First-principles data

interstitial H in amorphous InGaZnO4, 168-atom sample no. 1 by DD-PBE0 + transition-state theory with r²SCAN prefactors (remark: a learned potential made the glass; the activation energy is too high, to judge by measurements) => log10(D [cm²/s]) (q = +1, T = 100 °C) -18.2, log10(D [cm²/s]) (q = +1, T = 200 °C) -14.4
oxygen vacancy in amorphous mixed Ga–Zn oxide, metal ratio Ga:Zn = 5:1, sample #5, 174 atoms by HSE06 (relaxed in HSE06) + transition-state theory with r²SCAN prefactors (remark: a learned potential made the glass; not checked against measurements; the highest saddle's energy is only estimated; corrected for the glass's own relaxation) => log10(D [cm²/s]) (q = +2, T = 100 °C) -20.2, log10(D [cm²/s]) (q = +2, T = 200 °C) -16.4, log10(D [cm²/s]) (q = +2, T = 300 °C) -13.9, log10(D [cm²/s]) (q = +2, T = 400 °C) -12.1
interstitial H in amorphous In-W-Zn-O with an In:W:Zn atomic ratio of 3:1:2, sample #3, 155 atoms by HISS + transition-state theory with r²SCAN prefactors (remark: a learned potential made the glass; the activation energy is too high, to judge by measurements on In-Ga-Zn oxides) => log10(D [cm²/s]) (q = +1, T = 100 °C) -18.9, log10(D [cm²/s]) (q = +1, T = 200 °C) -15.1, log10(D [cm²/s]) (q = +1, T = 300 °C) -12.7, log10(D [cm²/s]) (q = +1, T = 400 °C) -11.0
interstitial hydrogen in amorphous indium tungsten oxide (In:W = 5:1), sample #5, 165 atoms by HISS + transition-state theory with r²SCAN prefactors (remark: a learned potential made the glass; the activation energy is too high, to judge by measurements on In-Ga-Zn oxides) => log10(D [cm²/s]) (q = +1, T = 100 °C) -16.0, log10(D [cm²/s]) (q = +1, T = 200 °C) -12.9, log10(D [cm²/s]) (q = +1, T = 300 °C) -10.9, log10(D [cm²/s]) (q = +1, T = 400 °C) -9.5
interstitial hydrogen in amorphous indium gallium oxide (In:Ga = 1:1), sample #4, 180 atoms by HSE06 + transition-state theory with r²SCAN prefactors (remark: a learned potential made the glass; the activation energy is too high, to judge by measurements) => common logarithm of the defect's effective diffusion coefficient in cm² s⁻¹, 100 °C, E_F = E_C, trapping at charge -1 included -18.0, common logarithm of the defect's effective diffusion coefficient in cm² s⁻¹, 200 °C, E_F = E_C, trapping at charge -1 included -14.4
interstitial H in amorphous In-Si oxide (In:Si = 14:1), 152-atom sample no. 6 by r²SCAN + transition-state theory (remark: a learned potential made the glass; the activation energy is too high, to judge by measurements on In-Ga-Zn oxides) => log10(D [cm²/s]) (q = +1, T = 100 °C) -19.6, log10(D [cm²/s]) (q = +1, T = 200 °C) -15.8, log10(D [cm²/s]) (q = +1, T = 300 °C) -13.3, log10(D [cm²/s]) (q = +1, T = 400 °C) -11.5